Calculated properties

## amorphous HfO2 with 6.7 OH per nm², reaction Hf(NMe2)4 → HfC8H24N4(H)* (in which the surface's O-H bond parts, with what it took from the surface in brackets; Hf(NMe2)4 = tetrakis(dimethylamido)hafnium) at a full inhibitor layer of isopropanol (bound by iPrOH + OH* → C3H7O* + H2O; 5.0 per nm²), 1.19 nm² cell
HSE06-D3(BJ)//r2SCAN+rVV10 results
remark: not checked against measurements; a product has no bond to the surface, and might desorb; one patch of a glass that a learned potential made
reaction energy to the adsorbed products, relative to the separated reactants: 0.65 eV

## amorphous SiO2 with 4.1 OH per nm², reaction O-H* + ZrCp(NMe2)3 → O-Zr(C5H5)(NMe2)2* + HNMe2 (ZrCp(NMe2)3 = (cyclopentadienyl)tris(dimethylamido)zirconium) at a full inhibitor layer of (dimethylamino)trimethylsilane (bound by SiMe3(NMe2) + H* → SiC3H9* + C2H7N; 2.8 per nm²), less one molecule per cell,, 1.45 nm² cell, gas at 10 Pa
transition-state theory on optB88-vdW//r2SCAN+rVV10 results
remark: not checked against measurements; an unconfirmed saddle; one patch of a glass that a learned potential made; the slab has a lower form; with estimated vibrations
Arrhenius activation energy at 250 °C, relative to the adsorbed state: 0.12 eV
log10 of the surface reaction rate constant relative to the adsorbed state, k in s⁻¹, T = 250 °C: 10.5
log k_b (base 10, backward reaction, s⁻¹) at 250 °C: 10.5
log10 of the reactive sticking probability at 250 °C: -0.1

## clean (0001) surface of ruthenium, reaction [C8H17S]* + HfCp(NMe2)3 → NMe2* + [C8H17S]Hf(C5H5)(NMe2)2 (HfCp(NMe2)3 = (cyclopentadienyl)tris(dimethylamido)hafnium) at a full inhibitor layer of 1-octanethiol (bound by OctSH → C8H17S* + ½ H2; 5.7 per nm²), 1.57 nm² cell, gas at 10 Pa
transition-state theory on rev-vdW-DF2//r2SCAN+rVV10 results
remark: not checked against measurements; from a constrained structure, not a true saddle; the final products' energy is unknown; with estimated vibrations
log10(net TOF / s⁻¹) at 150 °C, without competing reactions: -124.7
log10(net TOF / s⁻¹) at 250 °C, without competing reactions: -102.2
log10(net TOF / s⁻¹) at 350 °C, without competing reactions: -86.9

## TiN(111) capped with a complete NH layer in place of the next N layer, reaction Ru(tmm)(CO)3 → Ru(tmm)(CO)2* + CO (Ru(tmm)(CO)3 = tricarbonyl(trimethylenemethane)ruthenium), 0.93 nm² cell, gas at 10 Pa
transition-state theory on optB88-vdW//r2SCAN+rVV10 results
remark: not checked against measurements; a product has no bond to the surface, and might desorb
−k_B d ln k_des/d(1/T) of the gaseous product at 250 °C: 0.17 eV
base-10 logarithm of the product desorption rate constant in s⁻¹ at 250 °C: 12.3

## hydroxylated rutile SnO2(110), with 4.7 terminal OH and 4.7 bridging OH per nm², reaction Ru(tmm)(CO)3 → Ru(tmm)(CO)2* + CO (Ru(tmm)(CO)3 = tricarbonyl(trimethylenemethane)ruthenium), 1.29 nm² cell
r2SCAN+rVV10 results
remark: not checked against measurements; sensitive to the slab's thickness
reaction energy to the adsorbed products, relative to the separated reactants: 0.61 eV
overall reaction energy, separated reactants to separated products: 0.82 eV
E_des of the gaseous product: 0.21 eV

## W(110) with a (2×1) array of threefold-coordinated O adatoms at a coverage of 0.5 ML, bis(ethylcyclopentadienyl)ruthenium adsorbed on a full inhibitor layer of aniline (bound by aniline → C6H6N* + ½ H2; 3.5 per nm²), less one molecule per cell,, 1.70 nm² cell
transition-state theory on optB88-vdW//r2SCAN+rVV10 results
remark: not checked against measurements; with estimated vibrations
Arrhenius parameter E_a of molecular desorption at 250 °C: 1.27 eV
log10 k_des (k_des in s⁻¹) for desorption of the intact molecule at 150 °C: 3.1
log10 k_des (k_des in s⁻¹) for desorption of the intact molecule at 250 °C: 6.0
log10 k_des (k_des in s⁻¹) for desorption of the intact molecule at 350 °C: 7.9

## clean (111) surface of copper, reaction [C2H3O2]* + HfCp2Me2 → Me* + [C2H3O2]Hf(C5H5)2Me* (HfCp2Me2 = bis(cyclopentadienyl)dimethylhafnium) at a full inhibitor layer of acetic acid (bound by AcOH → C2H3O2* + ½ H2; 6.7 per nm²), less one molecule per cell,, 1.48 nm² cell
r2SCAN+rVV10 results
remark: not checked against measurements; from a constrained structure, not a true saddle
transition-state energy relative to the separated reactants: -0.09 eV
activation barrier from the adsorbed state: 0.50 eV

## clean (110) surface of molybdenum, reaction Mo(CO)6 → Mo(CO)6* (between the inhibitors) at a full inhibitor layer of (dimethylamino)trimethylsilane (bound by SiMe3(NMe2) → SiC5H14N* + ½ H2; 2.0 per nm²), 1.54 nm² cell, gas at 10 Pa
transition-state theory on optB88-vdW//r2SCAN+rVV10 results
remark: not checked against measurements; from a constrained structure, not a true saddle; its electronic state is in doubt; other bonds change too; the inhibitors move aside, over an unknown barrier; the top may be a constrained point on the way into the layer; with estimated vibrations
log10(net TOF / s⁻¹) at 150 °C, without competing reactions: -7.0
log10(net TOF / s⁻¹) at 250 °C, without competing reactions: -6.3
log10(net TOF / s⁻¹) at 350 °C, without competing reactions: -5.8